Formula; Symmetry; Theory; Enthalpy of formation [eV per atom]
CuMg7O8; P4/mmm; r2SCAN+U; -2.74